HSE06 hybrid DFT predicts that a slab model of the (100) surface of ordered Zr₀.₅Ti₀.₅O₂ (~8 Å thick, outermost O replaced by Se) has an ionization energy of 7.8 eV.
LAK predicts that ordered Ge₀.₅Si₀.₅O₂ (010) [#65] (film thickness 12.3 Å) has an ionization energy of 8.2 eV.
DFT (PBE) gives a two-dimensional crystal of WMoSe₃Te [#26] (2L) (remark: doubtful) an ionization energy of 5.3 eV.
LAK gives a two-dimensional crystal of indium monotelluride [#160] (3L) (remark: doubtful) an ionization energy of 4.9 eV.